First-principles data

| Crystal | Case | Theory | Remark | ¹⁷O NMR quadrupolar coupling parameter C_Q [MHz] |
|---|---|---|---|---|
| low-density a-InGaZnO4 (ρ = 4.75 g/cm³) | O atom (bonded to 1 In and 3 Zn at 1.97 to 2.12 Å), melt-quench model no. 2, without defects | r2SCAN with semicore states | such values missed their lab check; a learned potential made the glass | -2.26 |